Calculated properties

DFT-PBEsol run on Ba₃FeBi₂O₉ in P3̄m1, trigonal, under 1.5 GPa finished: density of electronic states g(E) within roughly 0.4 eV on either side of the Fermi level = 0.208 states/eV per atom, spin polarisation in the vicinity of the Fermi level = -46.04 %, max. atomic spin moment ms = 2.645 μB
BEEF-vdW run on MgZr₄Ag in P4/mmm, tetragonal, cell parameters taken from MgZr₄Cu finished: density of electronic states g(E) within roughly 0.2 eV on either side of the Fermi level = 1.015 states/eV per atom
DFT-HSE06 run on α-Pt₂Si, sheared by +5.4% between the [110] and [001] axes finished: calculated band gap = 0.00 eV
DFT-PBEsol run on W₂Ru₃Al₃ in Amm2, orthorhombic finished: elastic Debye temperature θD = 402.4 K
HSE06+D3 run on 3R-WS2 in R3m, +2.25% shear strain between [11-20] and [0001] finished: lowest optical phonon frequency at Γ (imaginary shown as negative) = 309.2 1/cm
DFT-PBEsol run on ScNi₆P₄ in P6̄m2, hexagonal finished: resistivity ρ at 300 K = 31.3 uOhm cm
DFT (LDA) run on Ba2IrZnN in P4/mmm finished: density of electronic states g(E) within roughly 0.2 eV on either side of the Fermi level = 0.433 states/eV per atom
DFT-PBEsol run on Sc₄As₃Te in Cmmm, orthorhombic finished: lowest optical phonon frequency at Γ (imaginary shown as negative) = 91.61 1/cm, EPC constant λ = 0.185, electron MFP at 300 K = 12.76 nm
DFT-r2SCAN run on Pb2CGe in I-42d finished: E_f = 0.87 eV/atom
DFT-r2SCAN run on LaCuP in I4₁md, tetragonal, cell parameters taken from LaRhP finished: resistivity ρ at 300 K = 98.3 uOhm cm
optB86b-vdW run on LaY₄Cu in P4/mmm, tetragonal, cell parameters taken from LaY₄Ag finished: density of electronic states g(E) within roughly 0.2 eV on either side of the Fermi level = 1.591 states/eV per atom
DFT-r2SCAN run on Hf₄Pt₃NiGe₄ in R3m, rhombohedral finished: hole effective mass (harmonic mean over directions) = 0.392 m_e